formula & case & method & remark & trap energy ET − EV for the 0/-1 transition, with respect to the a-HfO₂ valence band [eV] & separation between the amorphous HfO₂ conduction-band edge and the 0/-1 trap level, EC − Et [eV] & trap energy ET − EV for the 0/-1 transition, with respect to the a-SiO₂ valence band [eV] & separation between the amorphous SiO₂ conduction-band edge and the 0/-1 trap level, EC − Et [eV] \\
\hline
N on O's site near the interface of amorphous HfO2 on amorphous SiO2 & 1.3 Å into the amorphous HfO2 from interface 1, at a site bonded to 3 Hf & DFT-HSE06 & one site in one model; a metastable level; this method missed its lab check & 1.95 & 3.60 & 2.77 & 4.70 \\